Calculated properties

Calculations on the neutral Sr vacancy (VSr) in monoclinic Cu1 Mg3 Sr1 (space group P21/m) (60-atom cell) with DFT (r2SCAN) yield a mean density of states in a window of roughly ±0.4 eV centred on EF of 0.512 states/eV per atom.